DFT results

formula & symmetry & method & result & experiment \\
\hline
Fe3B2 & P4/mbm & r2SCAN meta-GGA & calculated density 7.12 g cm⁻³; energy relative to competing phases -4 meV per atom; energy of cohesion 5.52 eV per atom; total DOS at the Fermi energy 0.43 per eV per atom & - \\
CaY3Rh8 & R3m & r2SCAN meta-GGA & calculated density 8.90 g cm⁻³; energy relative to competing phases -4 meV per atom; energy of cohesion 5.54 eV per atom; total DOS at the Fermi energy 0.53 per eV per atom & - \\
tetragonal barium hafnium titanium oxide (Ba$_2$HfTiO$_6$) & P4mm & r2SCAN meta-GGA & calculated density 7.19 g cm⁻³; energy relative to competing phases 2 meV per atom; energy of cohesion 6.75 eV per atom & - \\
monoclinic manganese palladium oxide (MnPd$_3$O$_8$) & P2/m & r2SCAN meta-GGA & calculated density 6.85 g cm⁻³; energy relative to competing phases 19 meV per atom; energy of cohesion 3.99 eV per atom & - \\
tetragonal thorium aluminum carbide (Th$_3$AlC$_3$) & P4/mmm & r2SCAN meta-GGA & calculated density 9.46 g cm⁻³; energy relative to competing phases 6 meV per atom; energy of cohesion 6.77 eV per atom; total DOS at the Fermi energy 0.30 per eV per atom & - \\
corundum-type indium oxide & R$\bar{3}$c & r2SCAN meta-GGA & calculated density 7.23 g cm⁻³; energy relative to competing phases 21 meV per atom; energy of cohesion 4.47 eV per atom & density 7.311 g/cm³ (hexagonal); In2O3 (Ia-3): cohesive energy 4.46 eV per atom (heats of formation) \\
TlTaS3 & Pnma & r2SCAN+rVV10 & calculated density 6.96 g cm⁻³; energy relative to competing phases -36 meV per atom; energy of cohesion 4.94 eV per atom & - \\
rhombohedral bismuth telluride & - & r2SCAN+rVV10 & calculated density 7.56 g cm⁻³; energy relative to competing phases -64 meV per atom; energy of cohesion 2.77 eV per atom & density 7.65 g/cm³ (tellurobismuthite), cohesive energy 2.34 eV per atom (heats of formation) \\